Simulation summary

* NH3 adsorbed on Ru(0001) precovered with 2.0 tmm per nm², 1.02 nm² cell, tmm: trimethylenemethane: rev-vdW-DF2 Bader charge on the adsorbate (net) 0.10 e, adsorbate-induced work function change -0.54 eV, highest harmonic wavenumber of the adsorbate 3417 cm-1